Simulation summary

Compound & Symmetry & Case & Functional & Result \\
\hline
Cd6Se5Te & P3m1, no. 156 & - & DFT (LDA) & average volume per atom 27.8 Å³/atom \\
ZrW2HfSi4 & Pmm2, no. 25 & at 4 GPa & DFT (r2SCAN) & average DOS within approximately ±0.2 eV of the Fermi level 0.355 states/eV per atom \\
Pt3Al7 & Im-3m, no. 229 & - & DFT (LDA) & average volume per atom 16.4 Å³/atom \\
CdZn3O4 & P-43m, no. 215 & - & DFT-PBE & average electron effective mass 0.09 m₀ \\